crystal  symmetry  case  theory  result  observed
PdTiO3 (palladium titanium oxide)  Cmmm  -  HSE  net magnetization 0.0 μB per atom  -
InSb  P-3m1  -  r2SCAN+rVV10  formation energy per atom 0.0 eV atom⁻¹  InSb (ZnS type, F-43m): formation enthalpy -30.7 kJ/mol (298 K)
Cu3MnInSnO6  C2  -  r2SCAN+U  cell volume per atom 13 Å³ per atom  -
LiCa2Mn2P3 (lithium calcium manganese phosphide)  Cmcm  -  HSE  cell volume per atom 20 Å³ per atom  -
CsKCoH3 (cesium potassium cobalt hydride)  P3m1  -  r²SCAN  formation energy per atom -0.2 eV atom⁻¹  -
TaRu16Si15 (tantalum ruthenium silicide)  Pmmm  -  r²SCAN  centroid of the occupied ruthenium d states -3.88 eV  -
Y2Mn2O5 (yttrium manganese oxide)  C2/m  -  r2SCAN+U  mass per unit volume 4.62 g cm⁻³; formation energy ΔEcp relative to the most competing phases 88 meV/atom  -
TbH3 (terbium trihydride)  Pm-3n  -  r²SCAN  formation energy per atom -0.7 eV atom⁻¹  -
half-Heusler LiMgBi  -  -  r2SCAN+rVV10  formation energy per atom -0.3 eV atom⁻¹  -
SrZnGa2S5  P21  -  r²SCAN  cell volume per atom 24 Å³ per atom  -
SrTaSO7  P-1  -  r²SCAN  cell volume per atom 13 Å³ per atom  -
ZrNb3Mn6Si2 (zirconium niobium manganese silicide)  P3m1  (10-12) facet  r²SCAN  surface energy per unit area 2.4 J m⁻²  -
Er2LuC2  P3m1  -  r²SCAN  mass per unit volume 8.98 g cm⁻³; formation energy ΔEcp relative to the most competing phases 4 meV/atom; density of states at the Fermi level 0.36 per eV per atom  -
YHfPt6  R-3m  -  r²SCAN  cell volume per atom 17 Å³ per atom  -
HgSn2SbAs  Imma  -  r2SCAN+rVV10  formation energy per atom 0.0 eV atom⁻¹  -
Cr5B2As  I4/mcm  u: 6.7, j: 0.76, double counting: fixed, bands: r2scan, kelvin: 600  r2SCAN+DMFT at 600 K with U = 6.7 eV, J = 0.76 eV and a fixed double counting  magnetic-ion share of the DMFT DOS at the gap edge where that share is smaller (0 if gapless or if a wide band sets the gap) 0.00 %  -